Calculations on the Mo-Pt-Ag-Al compound Mo₁₂PtAg₂Al (P2/m, monoclinic) with BEEF-vdW yield a mean density of states in a window of roughly ±0.4 eV centred on EF of 0.793 states/eV per atom.
Calculations on a neutral vacant Hf site in Hf-Co-Al compound HfCo₃Al₂ (P3̄m1, trigonal) (36 atoms/cell) with r2SCAN+rVV10 yield a mean density of states in a window of roughly ±0.4 eV centred on EF of 0.545 states/eV per atom, a DOS spin polarization near EF of 11.89 %, a total spin moment per cell of 8.589 Bohr magnetons and a max. atomic spin moment ms of 1.359 Bohr magnetons.
Calculations on Ge substituting for Si in FeAl3Si2 (Pbcn) (1 in 8) with DFT (PBEsol) yield a mean density of states in a window of roughly ±0.4 eV centred on EF of 0.264 states/eV per atom.
Calculations on a neutral Ti-on-vanadium antisite defect (site 2 of 2) in V₂Ti₂MoC₅ (vanadium titanium molybdenum carbide) (R3m, rhombohedral) (40 atoms/cell) with r2SCAN meta-GGA (remark: doubtful: the cells may differ in a second way, such as a distortion that only some of them made, so their differences needn't come from the stated change) yield a mean density of states in a window of roughly ±0.4 eV centred on EF of 0.361 states/eV per atom.
Calculations on Sn substituting for Sb in Hf4AlC2Sb (P-6m2) (1 in 4) with r2SCAN meta-GGA yield a mean density of states in a window of roughly ±0.4 eV centred on EF of 0.336 states/eV per atom.
Calculations on the In-Ga-Bi compound InGa₄Bi (F4̄3m, cubic) with r2SCAN meta-GGA yield a mean density of states in a window of roughly ±0.4 eV centred on EF of 0.450 states/eV per atom.
Calculations on a neutral Zr-on-Ir antisite defect (14-fold site) in Zr-Ir compound ZrIr (P2₁/m, monoclinic) (32 atoms/cell) with HSE06 hybrid DFT yield a mean density of states in a window of roughly ±0.4 eV centred on EF of 0.450 states/eV per atom.
With HSEsol, we obtain for a neutral vacant Nb site (next to 1 Pd and 7 Ta) in Ta-Nb-Pd compound Ta₅Nb₆Pd (Immm, orthorhombic) (24 atoms/cell) a mean density of states in a window of roughly ±0.4 eV centred on EF of 0.883 states/eV per atom.
With r2SCAN meta-GGA, we obtain for Ca3Cu2O4Cl2 (I4/mmm) a mean density of states in a window of roughly ±0.4 eV centred on EF of 0.142 states/eV per atom.
Calculations on a Zr-for-Ga substitution in CCr₂Ga MAX phase (P6₃/mmc, hexagonal) (12.5% Zr doping) with r2SCAN+rVV10 yield a mean density of states in a window of roughly ±0.4 eV centred on EF of 0.757 states/eV per atom.
Calculations on Sn5Ge8Si (Imm2) with r2SCAN+SOC yield a mean density of states in a window of roughly ±0.4 eV centred on EF of 0.067 states/eV per atom.
Calculations on In4SiGeS2Te4 (Amm2) with r2SCAN meta-GGA yield a mean density of states in a window of roughly ±0.4 eV centred on EF of 0.374 states/eV per atom.
With DFT (PBEsol), we obtain for the Ru-Cu-Al compound RuCuAl₂ (Fm3̄m, cubic) a mean density of states in a window of roughly ±0.4 eV centred on EF of 0.419 states/eV per atom.
Calculations on a neutral vacant Ag site (9-fold site) in Mg-Y-Ag compound Mg₆YAg₄ (P6̄m2, hexagonal) (33 atoms/cell) with HSE06 hybrid DFT yield a mean density of states in a window of roughly ±0.4 eV centred on EF of 0.364 states/eV per atom.
With MS0, we obtain for a Ta-for-Hf substitution (site 4 of 4) in Hf₇C₃ (hafnium carbide) (R3̄m, rhombohedral) (1 in every 28 substituted) a mean density of states in a window of roughly ±0.4 eV centred on EF of 0.571 states/eV per atom.
With HISS, we obtain for Ru10CuRh5Pt4 (Pm) (close pair) a mean density of states in a window of roughly ±0.4 eV centred on EF of 0.824 states/eV per atom.
With r2SCAN meta-GGA, we obtain for a neutral vacant Sc site (next to 8 Pd and 6 Sc) in Sc-Pd-Zn compound Sc₄Pd₃Zn (P4/mmm, tetragonal) (32 atoms/cell) a mean density of states in a window of roughly ±0.4 eV centred on EF of 0.638 states/eV per atom.
Calculations on Zn substituting for Ge in Ca3Ru4Ge4 (I-43m) (1 in 12) with BEEF-vdW yield a mean density of states in a window of roughly ±0.4 eV centred on EF of 0.565 states/eV per atom.
Calculations on a neutral vacant Si site in Sc₆PdSi₂ (scandium palladium silicide) (P31m, trigonal) (27 atoms/cell) with HSE06 hybrid DFT yield a mean density of states in a window of roughly ±0.4 eV centred on EF of 0.816 states/eV per atom.
With optB88-vdW, we obtain for an Y-for-La substitution (next to 3 As and 3 Se) in As₄La₈PSe₃ (R3̄m, rhombohedral) (1 in every 16 substituted) a mean density of states in a window of roughly ±0.4 eV centred on EF of 0.379 states/eV per atom.
Calculations on an Ag-for-Ti substitution in NiAs-type STi (1 in every 18 substituted) with HISS yield a mean density of states in a window of roughly ±0.4 eV centred on EF of 0.408 states/eV per atom.
Calculations on Pd substituting for Ir in TaIr2Cu (I4/mmm) (1 in 16) with HSE06 hybrid DFT yield a mean density of states in a window of roughly ±0.4 eV centred on EF of 0.344 states/eV per atom.
Calculations on a neutral Co-on-Hf antisite (next to 12 Co, 1 Fe and 3 Hf) in Hf3FeCo8 (R3m) (36-atom cell) with DFT (PBEsol) yield a mean density of states in a window of roughly ±0.4 eV centred on EF of 1.286 states/eV per atom, a DOS spin polarization near EF of -44.70 %, a total spin moment per cell of 32.85 Bohr magnetons and a max. atomic spin moment ms of 2.737 Bohr magnetons.
Calculations on La2ZrPd9 (P4/mmm) with DFT (PBEsol) yield a mean density of states in a window of roughly ±0.4 eV centred on EF of 0.237 states/eV per atom.